DFT results

We ran PBEsol on In₂GaP₃ in P3m1, trigonal (in the In₂GaAs₃ lattice) and found that its B_0 is 40 GPa.